Formula & Space group & System & Theory & Result \\
\hline
Nb4AlC2As & P-6m2 & neutral Va_{Nb} (site 1 of 2), 32 atoms/cell & DFT (PBEsol) & D(E) averaged from about 0.4 eV below to about 0.4 eV above E_F 0.383 states/eV per atom \\
Ga3Al5PAs7 & Pm & Cd_{Al} (site 2 of 5), with 10% cadmium & HSE06 hybrid DFT & theoretical widest gap in the density of states around E_F 1.941 eV; theoretical HOMO-LUMO energy gap ΔE_HL 0.000 eV \\